DFT results

formula, case, functional, remark, result
"atomic Cl adsorbed on fluorinated monoclinic HfO2(-111), with 18.3 F per nm²", coverage 0.76 per nm², rev-vdW-DF2//r²SCAN+rVV10, "not checked against measurements; the surface is metastable, as it has a lower form; a bond of the surface opens", E_ads (negative for stable adsorption) -0.40 eV; adsorption energy relative to ½ Cl2 1.01 eV
benzene adsorbed on α-cristobalite SiO2(101) with 2.4 OSiMe3 and 2.4 OH per nm², "coverage 0.61 × 10¹⁴ cm⁻², molecular state", ωB97M-V//r²SCAN+rVV10, not checked against measurements; one of several forms of this termination, E_ads (negative for stable adsorption) -0.55 eV
"C2H4 adsorbed on fluorinated α-Al2O3(0001), with 15.3 bridging F per nm²", "coverage 0.73 per nm², intact", r²SCAN+rVV10, not checked against measurements, E_ads (negative for stable adsorption) -0.18 eV